Ti4SiN2 (Cmcm) | r2SCAN, from the optical spectrum | plasma energy of the free electrons 3.05 eV
Ce3Ta2N6 (cerium tantalum nitride) (I4/mmm), (103) surface | r2SCAN | work function 2.87 eV
Hg3Bi4Sb2 (P-1), (001) surface | r2SCAN+rVV10 | surface energy 0.42 J/m2
trinickel bis(arsenate) (Cmce), temperature: 300, grain: 50 | Boltzmann equation in PBEsol (remark: without scattering by spins) | mean lattice thermal conductivity at 300 K by the Boltzmann equation in PBEsol 13.82 W/(m K) | lattice thermal conductivity in its worst direction at 300 K by the Boltzmann equation in PBEsol 11.62 W/(m K) | ratio of the best direction's lattice thermal conductivity to the worst's at 300 K by the Boltzmann equation in PBEsol 1.34 | mean lattice thermal conductivity in grains of 50 nm at 300 K by the Boltzmann equation in PBEsol 5.70 W/(m K)
ScCoRu intermetallic (Imma) | revTPSS | density 7.79 g/cm³ | states at Fermi level 0.64 per eV per atom
Tb2V2O7 (terbium vanadium oxide) (Fd-3m) | r2SCAN (remark: 4f moments left out) | largest atomic moment 0.84 μB | magnetisation 0.19 T | lead of parallel spins over the best other order 10 meV per magnetic atom
Mg3SeS2 (Cc) | phonons at Γ and the response to a field (r2SCAN) | static permittivity, as AMSET was given it 6.4 | polar phonon's effective energy 50 meV
V8O (vanadium oxide) (C2/m), temperature: 300, grain: 20 | Boltzmann equation in r2SCAN+rVV10 (remark: without scattering by electrons; metallic, and in good metals electrons carry most of the heat; the lattice part leaves out scattering by electrons, so may be too high) | mean lattice thermal conductivity at 300 K by the Boltzmann equation in r2SCAN 45.57 W/(m K) | lattice thermal conductivity in its worst direction at 300 K by the Boltzmann equation in r2SCAN 40.87 W/(m K) | ratio of the best direction's lattice thermal conductivity to the worst's at 300 K by the Boltzmann equation in r2SCAN 1.23 | mean lattice thermal conductivity in r2SCAN with dispersion forces at 300 K in grains of 20 nm 11.33 W/(m K)